Q: What does DFT-PBE give for a neutral vacant oxygen site (2-fold site) in a sheet of ordered Mg₀.₅Zn₀.₅H₂O₂ (20-site supercell)?
A: The height between the outermost atoms is 4.077 Å, the mean outward shift of the defect site's first shell of neighbours is -0.980 Å and the largest shift of a host atom is 1.020 Å.

Q: What does DFT-PBE give for a neutral gallium antisite on the tellurium site in a sheet of GaTe (36-site supercell)?
A: The height between the outermost atoms is 5.069 Å, the mean outward shift of the defect site's first shell of neighbours is 0.051 Å and the largest shift of a host atom is 0.080 Å.

Q: What does DFT-PBEsol give for indium-site lead in a sheet of InTe (5.56% Pb doping)?
A: The height between the outermost atoms is 5.709 Å, the mean distance from the doped site to its 4 nearest neighbours is 2.985 Å and the change in area per atom is 0.916 %.

Task: estimate the DFT-PBE result for B substituting for C in a sheet of C (3.12% B).
Answer: height between the outermost atoms 0.000 Å, mean distance from the doped site to its 3 nearest neighbours 1.494 Å and change in area per atom 1.046 %

Task: estimate the DFT-PBE result for a (0001) film of Ga2O3 (about 9 Å thick, with Y for the outermost Ga) (remark: doubtful).
Answer: height between the outermost atoms 8.172 Å

Task: estimate the DFT-PBEsol result for Al substituting for Cd in a sheet of CdI2 (under +2.25% of biaxial strain in its plane, 8.33% Al).
Answer: height between the outermost atoms 3.351 Å, mean distance from the doped site to its 6 nearest neighbours 2.830 Å and change in area per atom 0.000 %

Q: What does DFT-PBE give for a nanosheet of ordered HfPtSe₁.₅S₀.₅Te₂ (remark: doubtful: the cells may differ in a second way, such as a distortion that only some of them made, so their differences needn't come from the stated change)?
A: The height between the outermost atoms is 3.514 Å.

Task: estimate the DFT-PBE result for iron-site gallium in a sheet of FeI₂ (biaxial strain ε∥ = +0.5%, Ga doping level 14.3%) (remark: not the ground state).
Answer: height between the outermost atoms 3.443 Å, mean distance from the doped site to its 6 nearest neighbours 2.853 Å and change in area per atom 0.000 %

Q: What does DFT-PBEsol give for a neutral Te vacancy (site 6 of 6) in a sheet of ScInSb2Te6 (20-atom cell)?
A: The height between the outermost atoms is 7.121 Å, the mean outward shift of the defect site's first shell of neighbours is -0.085 Å and the largest shift of a host atom is 0.246 Å.

Q: What does DFT-PBE give for titanium-site tin in a sheet of TiCl₃ (12.5% Sn doping)?
A: The height between the outermost atoms is 2.875 Å, the mean distance from the doped site to its 6 nearest neighbours is 2.752 Å and the change in area per atom is 5.522 %.

Q: What does DFT-PBEsol give for a neutral vacant bismuth site (site 1 of 2) in a sheet of GeBi₂Te₄ (in-plane strain εxx = εyy = +1%, 28 atoms per cell)?
A: The height between the outermost atoms is 10.90 Å, the mean outward shift of the defect site's first shell of neighbours is -0.063 Å and the largest shift of a host atom is 0.433 Å.

Task: estimate the DFT-PBEsol result for S substituting for I in a sheet of LuTlPI (25% S).
Answer: height between the outermost atoms 5.170 Å, mean distance from the doped site to its 3 nearest neighbours 2.586 Å and change in area per atom -0.574 %

Q: What does DFT (r2SCAN) give for a neutral vacant arsenic site in a sheet of BAs (32-site supercell)?
A: The height between the outermost atoms is 0.029 Å, the mean outward shift of the defect site's first shell of neighbours is -0.311 Å and the largest shift of a host atom is 0.677 Å.

Task: estimate the DFT (r2SCAN) result for a neutral gallium antisite on the tellurium site in a sheet of ordered GaTe₀.₂₅Se₀.₂₅S₀.₅ (32-site supercell).
Answer: height between the outermost atoms 5.814 Å, mean outward shift of the defect site's first shell of neighbours -0.293 Å and largest shift of a host atom 0.525 Å

Q: What does DFT-PBEsol give for germanium-site thallium in a sheet of GeSe (5.56% Tl doping)?
A: The height between the outermost atoms is 3.439 Å, the mean distance from the doped site to its 3 nearest neighbours is 3.045 Å and the change in area per atom is -0.052 %.

Q: What does DFT (r2SCAN) give for a neutral selenium antisite on the tellurium site in a sheet of ordered AlTe₀.₅Se₀.₅ (36-site supercell)?
A: The height between the outermost atoms is 5.038 Å, the mean outward shift of the defect site's first shell of neighbours is -0.070 Å and the largest shift of a host atom is 0.088 Å.